Simulation summary

crystal & space group & system & theory & remark & result \\
\hline
TiMoAl & P63/mmc & - & SCAN+rVV10 & - & density of electronic states g(E) within roughly 0.2 eV on either side of the Fermi level 0.515 states/eV per atom \\
YScCd & #107 & - & DFT (PBEsol) & - & density of electronic states g(E) within roughly 0.2 eV on either side of the Fermi level 1.713 states/eV per atom; average v$_F$ 1.824 10⁵ m/s; polycrystalline shear modulus in the Voigt-Reuss-Hill approximation 18.89 GPa; Young's modulus E in the Hill approximation 50.90 GPa; elastic constant C$_{11}$ 73.86 GPa; elastic constant C$_{12}$ 35.48 GPa \\
L12 Pt$_3$Ag & #221 & - & optB86b-vdW & - & density of electronic states g(E) within roughly 0.2 eV on either side of the Fermi level 0.916 states/eV per atom \\
LaNiCuGa & #160 & - & r2SCAN+rVV10 & - & density of electronic states g(E) within roughly 0.2 eV on either side of the Fermi level 0.660 states/eV per atom; average v$_F$ 4.147 10⁵ m/s \\
WFe3Si2 & P4/mmm & +1.5% uniaxial strain along [100], other dimensions held & LDA (VWN) & - & density of electronic states g(E) within roughly 0.2 eV on either side of the Fermi level 0.543 states/eV per atom \\
Ag$_3$Pd & #139 & - & PBEsol+SOC & - & density of electronic states g(E) within roughly 0.2 eV on either side of the Fermi level 0.296 states/eV per atom \\
MgTi$_4$AlC$_2$ & #187 & - & DFT (PBEsol) & - & density of electronic states g(E) within roughly 0.2 eV on either side of the Fermi level 0.618 states/eV per atom; polycrystalline shear modulus in the Voigt-Reuss-Hill approximation 44.09 GPa; Young's modulus E in the Hill approximation 117.8 GPa; elastic constant C$_{11}$ 273.0 GPa; elastic constant C$_{12}$ 73.35 GPa; elastic constant C$_{13}$ 43.03 GPa \\
Cs$_3$AgTe & #176 & uniaxial [0001] strain of -1.5%, laterally clamped & hybrid DFT (HSE06) & doubtful & density of electronic states g(E) within roughly 0.2 eV on either side of the Fermi level 0.311 states/eV per atom \\